Calculated properties

sixfold-coordinated site on GaF$_{3}$(01$\bar{1}$2), reaction Ga* + 3 F* + 3 Si(CH3)3(OCH3)(g) → Ga vacancy + Ga(OCH3)3(g) + 3 SiF(CH3)3(g) at a top Ga atom (originally bonded to 6 F), periodic surface cell, 2.01 nm² in area / ωB97M-V//r²SCAN+rVV10 (remark: r2SCAN+rVV10 missed its lab check on which materials etch) / total reaction energy per atom removed 3.63 eV
NiCl2(10-14) with one added NiCl2 unit, reaction Ni* + 2 Cl* + THF(g) → NiCl2(THF)(g) at the added Ni atom (originally bonded to 4 Cl), 1.44 nm² cell / HSE06-D3(BJ)//r²SCAN+rVV10 (remark: not checked against measurements) / total reaction energy per atom removed 0.46 eV
HfOF$_{2}$ in amorphous form, reaction Hf* + 4 F* + 4 Ga(NMe2)3(g) → Hf vacancy + Hf(NMe2)4(g) + 4 GaF(NMe2)2(g) at a top Hf atom (originally bonded to 6 F), periodic surface cell, 1.39 nm² in area / RPBE//r²SCAN+rVV10 (remark: r2SCAN+rVV10 missed its lab check on which materials etch; one site of one small amorphous model) / total reaction energy per atom removed 2.33 eV
InF$_{3}$(01$\bar{1}$2), reaction In* + 3 F* + 3 CH3SH(g) → In vacancy + In(SCH3)3(g) + 3 HF(g) at a top In atom (originally bonded to 6 F), periodic surface cell, 1.17 nm² in area / RPBE//r²SCAN+rVV10 (remark: r2SCAN+rVV10 missed its lab check on which materials etch) / total reaction energy per atom removed 2.56 eV
bulk SnF4 (I4/mmm), etch reaction SnF4(s) + 2 N2H4(g) → SnF4(N2H4)2(g) / ωB97M-V//r²SCAN+rVV10 (remark: only r2SCAN+rVV10 has a lab check's verdict) / total reaction energy per atom removed -0.69 eV
NiF$_{2}$(110), reaction Ni* + 2 F* + Ga(NMe2)3(g) → Ni vacancy + NiF(NMe2)(g) + GaF(NMe2)2(g) at a top Ni atom (originally bonded to 5 F), periodic surface cell, 1.20 nm² in area / r²SCAN+rVV10 (remark: this method missed its lab check on which materials etch) / total reaction energy per atom removed 5.03 eV
YF$_{3}$(010), reaction Y* + 3 F* + 2 HI(g) → Y vacancy + YFI2(g) + 2 HF(g) at a top Y atom (originally bonded to 8 F), periodic surface cell, 1.66 nm² in area / RPBE//r²SCAN+rVV10 (remark: r2SCAN+rVV10 missed its lab check on which materials etch) / total reaction energy per atom removed 3.76 eV
clean bixbyite Y$_{2}$O$_{3}$(111), reaction Y* + 3 HCl(g) + CH3CN(g) → Y vacancy holding 3 H + YCl3(CH3CN)(g) at a top Y atom (originally bonded to 5 O), periodic surface cell, 1.94 nm² in area / r²SCAN+rVV10 (remark: not checked against measurements) / total reaction energy per atom removed -1.57 eV
fluorinated rutile SnO2(110), with 9.3 F per nm², reaction Sn* + 4 F* + 2 Zn(C2H5)2(g) → Sn vacancy + SnF2(C2H5)2(g) + 2 ZnF(C2H5)(g) at a top Sn atom (originally bonded to 5 O and 1 F), 1.29 nm² cell / r²SCAN+rVV10 (remark: this method missed its lab check on which materials etch; sensitive to the slab's thickness) / total reaction energy per atom removed 4.40 eV
α-AlF3(01-12) at its fivefold site, reaction Al* + 3 F* + H2O(g) → Al vacancy + AlF2(OH)(g) + HF(g) at a top Al atom (originally bonded to 5 F), 1.92 nm² cell / HSE06-D3(BJ)//r²SCAN+rVV10 (remark: r2SCAN+rVV10 missed its lab check on which materials etch) / total reaction energy per atom removed 5.66 eV
pristine α-Fe$_{2}$O$_{3}$(01$\bar{1}$2), reaction Fe* + 3 CH3OH(g) → Fe vacancy holding 3 H + Fe(OCH3)3(g) at a top Fe atom (originally bonded to 5 O), periodic surface cell, 1.35 nm² in area / r²SCAN+rVV10 (remark: this method missed its lab check on which materials etch) / total reaction energy per atom removed 0.44 eV
BaF$_{2}$(111), reaction Ba* + 2 F* + 2 CO(g) → Ba vacancy + BaF2(CO)2(g) at a top Ba atom (originally bonded to 7 F), periodic surface cell, 1.48 nm² in area / HSE06-D3(BJ)//r²SCAN+rVV10 (remark: not checked against measurements) / total reaction energy per atom removed 5.44 eV
MgCl$_{2}$(10$\bar{1}$4), reaction Mg* + 2 Cl* + 2 PF3(g) → Mg vacancy + MgCl2(PF3)2(g) at a top Mg atom (originally bonded to 5 Cl), periodic surface cell, 1.56 nm² in area / HSE06-D3(BJ)//r²SCAN+rVV10 (remark: not checked against measurements) / total reaction energy per atom removed 2.78 eV
clean CaO(100) slab, reaction Ca* + 2 Hhfac(g) → Ca vacancy holding 2 H + Ca(hfac)2(g) at a top Ca atom (originally bonded to 5 O), periodic surface cell, 1.37 nm² in area / RPBE//r²SCAN+rVV10 (remark: r2SCAN+rVV10 missed its lab check on which materials etch) / total reaction energy per atom removed -1.29 eV
amorphous ZrF4, reaction Zr* + 4 F* + 4 H2(g) → Zr vacancy + ZrH4(g) + 4 HF(g) at a top Zr atom (originally bonded to 6 F), 1.39 nm² cell / ωB97M-V//r²SCAN+rVV10 (remark: r2SCAN+rVV10 missed its lab check on which materials etch; one site of one small amorphous model) / total reaction energy per atom removed 12.15 eV
MgF2(110), reaction Mg* + 2 F* + CH3SH(g) → Mg vacancy + MgF(SCH3)(g) + HF(g) at a top Mg atom (originally bonded to 5 F), 1.58 nm² cell / rev-vdW-DF2//r²SCAN+rVV10 (remark: r2SCAN+rVV10 missed its lab check on which materials etch) / total reaction energy per atom removed 6.13 eV